DFT results

At the r2SCAN+rVV10 level, the reaction Si-O + HF → Si-F + H-O of one molecule with one Si-O bond in densified glassy SiO$_{2}$ (product structure from scission of a representative 1.62 Å bond in a 139° Si–O–Si bridge, target Si originally bound to 4 O, departing O to 2 Si) (remark: the glass is a bond-switching model; the attacked bond doesn't fully break) shows a QTAIM charge of the attacked Si center of 3.28 e, an atoms-in-molecules (AIM) net charge of the leaving oxygen of -1.52 e, a Bader charge of the fluorine from the molecule of -0.87 e and a Bader charge on the transferred H atom of 0.68 e.